Computed values

## (010) AcThB2C2 surface (space group P-1, #2)
DFT-r2SCAN results
specific surface energy: 1.29 J/m^2